{"formula": "Si(100)-(2×1):H with one H bonded to each Si of every dimer", "case": "band of the symmetric C-H stretch of CH3 bonded to O (2 modes per cell) at the reacting site after the step Si-H* + Si(nPr)(OMe)3 → Si-Si(nPr)(OMe)2* + MeOH, 1.2 nm² cell", "xc": "r2SCAN+rVV10", "remark": "the product may have lower forms", "harmonic wavenumber of the band's lowest mode [cm-1]": 2962, "harmonic wavenumber of the band's highest mode [cm-1]": 2983, "harmonic wavenumber (as seen by a field normal to the surface) [cm-1]": 2976, "harmonic wavenumber (as seen by a field parallel to the surface) [cm-1]": 2966}
{"formula": "α-cristobalite SiO2(101) with a single-silanol density of 4.9 nm⁻²", "case": "band of the umbrella of CH3 bonded to C (mixed with the wag of CH2 bonded to C and N; 3 modes per cell) at the reacting site after the step O-H* + Hf(NEtMe)4 → O-Hf(NEtMe)3* + HNEtMe, 1.6 nm² cell", "xc": "r2SCAN+rVV10", "remark": "such values missed their lab check in r2SCAN+rVV10; the product may have lower forms", "harmonic wavenumber of the band's lowest mode [cm-1]": 1372, "harmonic wavenumber of the band's highest mode [cm-1]": 1395}